Calculated properties

rev-vdW-DF2 run on bare Ir(111), band of the C-H stretch of CH3 bonded to N (mixed with the antisymmetric C-H stretch of CH3 bonded to N; the higher in wavenumber of 2 such; 3 modes per cell) at the reacting site after the step Ti(NMe2)4 → Ti(NMe2)3* + NMe2*, 1.0 nm² cell (remark: not checked against measurements; the product may have lower forms) finished: surface-normal component of the infrared intensity per cell = 29 km/mol
rev-vdW-DF2 run on amorphous SiO2 surface with 4.1 OH groups per nm², band of the rock of CH3 bonded to Si (the higher in wavenumber of 2 such; 2 modes per cell) at the reacting site after the step O-H* + SiMe3(OEt) → O-SiMe2(OEt)* + CH4, 1.5 nm² cell (remark: not checked against measurements; one small patch, and a learned potential made the glass; the product may have lower forms) finished: surface-normal component of the infrared intensity per cell = 41 km/mol
rev-vdW-DF2 run on clean Ru(0001) surface, band of the umbrella of CH3 bonded to N (mixed with the antisymmetric deformation of CH3 bonded to Si; 2 modes per cell) at the reacting site after the step SiMe3* → SiMe2* + Me* (earlier: SiMe3(NMe2) dissociates at its bond to NMe2), 1.0 nm² cell (remark: not checked against measurements; the product may have lower forms) finished: surface-normal component of the infrared intensity per cell = 1.6 km/mol
r²SCAN+rVV10 run on clean Mo(110) surface, band of the antisymmetric C-H stretch of CH3 bonded to Mo and Si (2 modes per cell) at the reacting site after the step SiMe3(NMe2) → SiMe3* + NMe2*, 1.1 nm² cell (remark: not checked against measurements; the product may have lower forms) finished: surface-normal component of the infrared intensity per cell = 0.0 km/mol
r²SCAN+rVV10 run on clean Si0.75Ge0.25(001)-2×1, band of the Si-H stretch of SiH bonded to Ge and two Si (one mode per cell) at the reacting site after the step SiH2Cl2(g) → SiHCl2* + H* (at the two atoms of one dimer (bare Si and bare Si)), 2.4 nm² cell (remark: not checked against measurements; the product may have lower forms) finished: surface-normal component of the infrared intensity per cell = 9.7 km/mol
r²SCAN+rVV10 run on zinc-blende ZnS(110) slab bearing two intact H2S, one SH and one H for every three surface Zn atoms, band of the umbrella of CH3 bonded to Si (3 modes per cell) at the reacting site after the step S-H* + SiMe3(NMe2) → S-SiMe3* + HNMe2, 1.2 nm² cell (remark: not checked against measurements; the product may have lower forms) finished: surface-normal component of the infrared intensity per cell = 12 km/mol
PBEsol run on amorphous InGaZnO4 with 6.9 OH per nm², band of the Ga-O stretch of O bonded to Ga and Si (one mode per cell) at the reacting site before the step O-H* + O-SiH2(NHtBu)* → (O)2SiH2* + tBuNH2 (earlier: SiH2(NHtBu)2 binds at O-H and loses NHtBu as tBuNH2), 1.2 nm² cell (remark: not checked against measurements; one small patch, and a learned potential made the glass; rough, from few k-points) finished: in-plane infrared intensity I_x + I_y per cell = 53 km/mol
rev-vdW-DF2 run on clean Ge(001)-(2×1) surface, band of the Ge-H stretch of GeH bonded to three Ge (one mode per cell) at the reacting site after the step GeH4(g) → GeH3* + H* (at the two atoms of one dimer (bare Ge and bare Ge)), 2.6 nm² cell (remark: not checked against measurements; the product may have lower forms) finished: surface-normal component of the infrared intensity per cell = 20 km/mol
PBEsol run on clean Si0.25Ge0.75(001)-2×1, band of the Si-Si stretch of SiH2 bonded to C and Si (mixed with the motion of the slab's own bonds; one mode per cell) at the reacting site after the step SiH3CH3(g) → SiH2CH3* + H* (at the two atoms of one dimer (bare Si and bare Si)), 2.5 nm² cell (remark: not checked against measurements; the product may have lower forms; rough, from few k-points) finished: in-plane infrared intensity I_x + I_y per cell = 0.6 km/mol
PBEsol run on AlN(10-10) passivated with one OH group on every outermost Al and one H atom on every outermost N, band of the N-H stretch of weakly hydrogen-bonded NH bonded to three Al (the lower in wavenumber of 2 such; one mode per cell) at the reacting site after the step O-H* + MoO2Cl2 → O-MoO2Cl* + HCl, 0.9 nm² cell (remark: not checked against measurements; the product may have lower forms) finished: surface-normal component of the infrared intensity per cell = 30 km/mol
r²SCAN+rVV10 run on clean Cu(111) surface, band of the C-C stretch of CH bonded to two C and Cu (mixed with the bend of CH bonded to two C and Cu; C-C stretch of CH bonded to two C; the higher in wavenumber of 2 such; one mode per cell) at the reacting site after the step RuCp2 → Ru(C5H5)* + C5H5*, 0.9 nm² cell (remark: not checked against measurements; the product may have lower forms) finished: surface-normal component of the infrared intensity per cell = 0.0 km/mol
PBEsol run on hydroxylated α-Al2O3(0001) with a bridging OH density of 15.3 nm⁻², band of the O-H stretch of hydrogen-bonded OH bonded to two Al (the lower in wavenumber of 2 such; one mode per cell) at the reacting site before the step O-H* + O-Hf(OH)3* → (O)2Hf(OH)2* + H2O (earlier: HfCl4 binds at O-H and loses Cl as HCl, then H2O replaces the grafted group's Cl with OH, releasing HCl (three times)), 1.4 nm² cell (remark: not checked against measurements) finished: surface-normal component of the infrared intensity per cell = 170 km/mol
r²SCAN+rVV10 run on Si(100)-(2×1):H with one H bonded to each Si of every dimer, band of the antisymmetric stretch of H bonded to two B (the higher in wavenumber of 2 such; one mode per cell) at the reacting site after the step Si-H* + B2H6 → Si-B2H5* + H2, 1.2 nm² cell (remark: not checked against measurements; the product may have lower forms) finished: surface-normal component of the infrared intensity per cell = 0.1 km/mol
rev-vdW-DF2 run on (-111) facet of monoclinic HfO2 hydroxylated to 2.3 terminal and 2.3 bridging OH sites per nm², band of the antisymmetric Si-C stretch of CH3 bonded to Si (mixed with the rock of CH3 bonded to Si; 2 modes per cell) at the reacting site after the step O-H* + SiMe3Cl → O-SiMe3* + HCl, 1.3 nm² cell (remark: not checked against measurements; the product may have lower forms) finished: surface-normal component of the infrared intensity per cell = 0.5 km/mol
rev-vdW-DF2 run on bare W(110), band of the antisymmetric N-C stretch of CH3 bonded to N (mixed with the rock of CH3 bonded to N; the higher in wavenumber of 2 such; one mode per cell) at the reacting site after the step SiMe3(NMe2) → SiMe3* + NMe2*, 1.1 nm² cell (remark: not checked against measurements; the product may have lower forms) finished: surface-normal component of the infrared intensity per cell = 0.0 km/mol
PBEsol run on β-Si3N4(0001) with OH and NH coverages of 6.0 and 6.0 nm⁻², band of the O-H stretch of hydrogen-bonded OH bonded to Si (4 modes per cell) at the reacting site before the step O-H* + Hf(NMe2)4 → O-Hf(NMe2)3* + HNMe2, 1.5 nm² cell (remark: not checked against measurements; rough, from few k-points) finished: in-plane infrared intensity I_x + I_y per cell = 5200 km/mol
PBEsol run on clean Rh(111) surface, band of the antisymmetric B-F stretch of F bonded to B (one mode per cell) at the reacting site before the step F* + BF2* → BF3 (earlier: BF3 dissociates at its bond to F), 1.0 nm² cell (remark: not checked against measurements) finished: surface-normal component of the infrared intensity per cell = 12 km/mol
PBEsol run on hydroxylated hexagonal La2O3(0001) surface with 10.0 OH/nm², band of the bend of OH bonded to three La (mixed with the bend of OH bonded to Hf and two La; the 2nd highest in wavenumber of 4 such; 2 modes per cell) at the reacting site before the step O-H* + O-HfCl3* → (O)2HfCl2* + HCl (earlier: HfCl4 binds at O-H and loses Cl as HCl), 1.2 nm² cell (remark: not checked against measurements; one of several forms of this termination; rough, from few k-points) finished: in-plane infrared intensity I_x + I_y per cell = 210 km/mol
rev-vdW-DF2 run on bare Al(111), band of the symmetric C-H stretch of CH3 bonded to N (2 modes per cell) at the reacting site before the step SiMe3* → SiMe2* + Me* (earlier: SiMe3(NMe2) dissociates at its bond to NMe2), 1.1 nm² cell (remark: not checked against measurements) finished: surface-normal component of the infrared intensity per cell = 10 km/mol